## K2InBrF4 (P4/mmm)
r2SCAN results
magnetic moment: 0.00 μB per atom

## β-TiCl3
r2SCAN+U results
magnetic moment: 0.00 μB per atom

## Na2MgC4 (I-42d)
r2SCAN results
density: 1.36 g/cm³
energy above competing phases: 194 meV/atom
cohesive energy: 4.71 eV/atom

## LiHCO3·H2O (Pc)
r2SCAN+rVV10 results
computed least direct gap: 6.55 eV

## Sm2MnN3 (Immm)
PBE results
formation energy: -1.10 eV per atom

## K3Bi2Br9 (P1)
r2SCAN+rVV10 results
magnetic moment: 0.00 μB per atom

## Cu3Ru4O12 (Im-3)
r2SCAN results
largest atomic moment: 1.13 μB
magnetisation: 0.41 T
size of the spin polarisation at Fermi level: 97 %
lead of parallel spins over the best other order: 39.4 meV per magnetic atom

## SrPdTeO6 (P312)
r2SCAN+rVV10 results
density: 5.54 g/cm³
energy above competing phases: -59 meV/atom
cohesive energy: 4.46 eV/atom